Calculated properties

Compound & Symmetry & System & Functional & Formation energy [eV/atom] & experimental value \\
\hline
monoclinic ReO$_2$ & No. 14 & - & DFT-r2SCAN & -1.56 & formation enthalpy -432.6 kJ/mol (monoclinic, 298 K) \\
ZnHfS3 & P3m1 & - & r²SCAN+rVV10 & -1.35 & - \\
Fe$_2$CaS$_4$ & No. 53 & - & DFT-r2SCAN & -1.04 & - \\
Ra2AcBiO6 & I4/m & - & DFT-r2SCAN & -2.50 & - \\
Ni3In2O6 & C2/m & - & r²SCAN+U & -1.42 & - \\
Tl5Ag9Te6 & P312 & - & DFT-PBE & -0.11 & - \\
Zn$_3$CaSrBa & No. 38 & - & DFT-r2SCAN & -0.19 & - \\
GdCl$_2$ & No. 164 & - & r²SCAN+rVV10 & -2.43 & - \\
Al$_3$La$_2$GeH$_2$ & No. 1 & - & DFT-r2SCAN & -0.58 & - \\
Ge$_2$ON$_2$ & No. 36 & - & DFT-r2SCAN & -0.66 & - \\
CuCr2O4(SO4)2 & P21/c & - & DFT-r2SCAN & -1.50 & - \\
NaCu2InI6 & C2/m & - & r²SCAN+rVV10 & -0.59 & - \\
BiSbF$_6$ & No. 8 & - & PBE0 & -2.39 & - \\
Cu$_2$BaGeO$_4$ & No. 23 & - & DFT-HSE06 & -1.58 & - \\
FeMo$_2$B$_2$ & No. 127 & - & DFT-r2SCAN & -0.45 & - \\
Fe$_2$EuSi$_2$ & No. 139 & - & DFT-r2SCAN & -0.38 & - \\
Nb$_3$O$_5$Cl$_5$ & No. 1 & no spin & r²SCAN+rVV10 & -2.25 & - \\
CoHf$_4$P & No. 180 & - & DFT-r2SCAN & -0.64 & - \\
LaLuO2F2 & P2/c & - & DFT-PBEsol & -3.85 & - \\
monoclinic BaCO$_3$ & No. 11 & - & DFT-r2SCAN & -2.44 & BaCO3 (witherite, Pnma): formation enthalpy -291.3 kcal/mol (single crystal, 298 K) \\
Ti$_4$Li$_3$O$_9$ & No. 1 & no spin & DFT-r2SCAN & -3.01 & - \\
TaMg$_2$B$_4$ & No. 191 & - & DFT-r2SCAN & -0.36 & - \\
Nb$_2$F$_9$ & No. 1 & - & DFT-r2SCAN & -3.23 & - \\
B$_2$O$_3$ & No. 122 & - & DFT-PBE & -2.36 & B2O3 (hexagonal, P3121): formation enthalpy -1272.8 kJ/mol, or -2.6383 eV/atom (298 K) \\
ReSc$_3$C$_4$ & No. 71 & - & DFT-PBE & -0.43 & - \\
Rh$_5$Mg$_4$Gd & No. 83 & - & DFT-r2SCAN & -0.54 & - \\
BaMgPtSi2 & P4/nmm & - & DFT-r2SCAN & -0.66 & - \\
BiCaLi & No. 186 & - & r²SCAN+rVV10 & -0.94 & - \\
PbBiO2F & P-1 & - & DFT-r2SCAN & -1.67 & - \\
Ir$_5$Ru$_2$V & No. 65 & - & DFT-PBE & -0.18 & - \\
NbNi$_2$Li$_5$O$_8$ & No. 3 & - & DFT-r2SCAN & -2.05 & - \\
V$_2$TiCl$_6$ & No. 163 & - & r²SCAN+U+rVV10 & -1.65 & - \\